Computed values

WMo3Se3S3Te2 (Pm) was studied in PBE+D3(BJ), where its mean separation ⟨d⟩ between selenium and its 3 closest neighbors equals 2.540 Å and its mean separation ⟨d⟩ between sulfur and its 3 closest neighbors equals 2.403 Å. diphosphorus triselenide (C2/m, #12) was studied in PBE+D3(BJ), where its mean separation ⟨d⟩ between selenium and its 3 closest neighbors equals 2.501 Å. Hf3S3Te2Se (C2/m, #12) was studied in PBE+D3(BJ), where its mean separation ⟨d⟩ between selenium and its 3 closest neighbors equals 2.647 Å and its mean separation ⟨d⟩ between tellurium and its 3 closest neighbors equals 2.850 Å. WNbSe2S2 (Pm, #6) was studied in PBE+D3(BJ), where its mean separation ⟨d⟩ between selenium and its 3 closest neighbors equals 2.563 Å. Within r2SCAN+D3(BJ), W2Nb2S5Se3 (Pm, #6) is found to have a mean separation ⟨d⟩ between selenium and its 3 closest neighbors of 2.567 Å. Within DFT (PBE), SnSeS (Imma, #74) is found to have a mean separation ⟨d⟩ between selenium and its 3 closest neighbors of 2.736 Å. Re2W2S4TeSe3 (Pm, #6) was studied in PBE+D3(BJ), where its mean separation ⟨d⟩ between selenium and its 3 closest neighbors equals 2.534 Å and its mean separation ⟨d⟩ between tellurium and its 3 closest neighbors equals 2.733 Å. Within r2SCAN+D3(BJ), MoW3S4Te3Se (Pm, #6) is found to have a mean separation ⟨d⟩ between selenium and its 3 closest neighbors of 2.529 Å and a mean separation ⟨d⟩ between tellurium and its 3 closest neighbors of 2.706 Å. In6Te3Se2S (Cm) was studied in PBE+D3(BJ), where its mean separation ⟨d⟩ between selenium and its 3 closest neighbors equals 2.727 Å and its mean separation ⟨d⟩ between tellurium and its 3 closest neighbors equals 2.884 Å. Bi3SbSe3Te3 (Cm) was studied in PBE+D3(BJ), where its mean separation ⟨d⟩ between selenium and its 3 closest neighbors equals 2.870 Å. Within rev-vdW-DF2, BiSb3Se2S4 (Pm, #6) is found to have a mean separation ⟨d⟩ between selenium and its 3 closest neighbors of 2.824 Å and a mean separation ⟨d⟩ between sulfur and its 3 closest neighbors of 2.790 Å. Ga4Se2STe3 (Cm) was studied in PBE+D3(BJ), where its mean separation ⟨d⟩ between selenium and its 3 closest neighbors equals 2.658 Å and its mean separation ⟨d⟩ between sulfur and its 3 closest neighbors equals 2.418 Å.